Simulation summary

At the HSEsol level, Ru2CoSi [F-43m] (on the lattice of Fe2CoSi) shows a density of states within about 0.2 eV of the Fermi energy of 0.357 states/eV per atom, a degree of spin polarisation around EF of 0.68 % and a highest spin magnetic moment among all atomic sites of 1.757 μB. At the GGA-PBEsol level, Si₃Ge₆C [R3m] (+2% uniaxial strain along [0001], other dimensions held) shows a density of states within about 0.2 eV of the Fermi energy of 0.074 states/eV per atom, an E(ε) − E(0) of 4.474 meV atom⁻¹ and a uniaxial stress σ (positive in tension) of 3.657 GPa. At the HSE level, Be₄RuGe [F-43m] shows a density of states within about 0.2 eV of the Fermi energy of 0.110 states/eV per atom. According to r²SCAN, Ta₆V₂Pd [Immm] (+1.5% uniaxial strain along [010]) has a density of states within about 0.2 eV of the Fermi energy of 0.867 states/eV per atom, an E(ε) − E(0) of 2.452 meV atom⁻¹ and a uniaxial stress σ (positive in tension) of 2.944 GPa. According to rev-vdW-DF2, LuSe₃ [Cmcm] has a density of states within about 0.2 eV of the Fermi energy of 0.213 states/eV per atom. At the MS0 level, Li₂CdSn [F-43m] shows a density of states within about 0.2 eV of the Fermi energy of 0.103 states/eV per atom. At the r²SCAN-L level, PdAl [P213] shows a density of states within about 0.2 eV of the Fermi energy of 0.274 states/eV per atom. At the GGA-PBEsol level, V₇InN₂ [P4/mmm] (remark: doubtful) shows a density of states within about 0.2 eV of the Fermi energy of 1.131 states/eV per atom. At the PBEsol+SOC level, β-USi2 [P6/mmm] (+1% biaxial strain in the (10-10) plane) shows a density of states within about 0.2 eV of the Fermi energy of 1.809 states/eV per atom, a highest spin magnetic moment among all atomic sites of 0.941 μB and a max. abs. orbital moment on a single atom of 1.377 μB. At the WC level, CdBi₂O₆ [P-31m] shows a density of states within about 0.2 eV of the Fermi energy of 0.351 states/eV per atom. At the r²SCAN level, TaPd [P4/nmm] (+1% uniaxial strain along [100]) shows a density of states within about 0.2 eV of the Fermi energy of 0.508 states/eV per atom, an avg. Fermi velocity vF of 4.744 10⁵ m/s, an E(ε) − E(0) of 0.513 meV atom⁻¹ and a uniaxial stress σ (positive in tension) of 1.062 GPa. According to HSE, Pd3In [Pm-3m] has a density of states within about 0.2 eV of the Fermi energy of 0.417 states/eV per atom and an avg. Fermi velocity vF of 6.499 10⁵ m/s.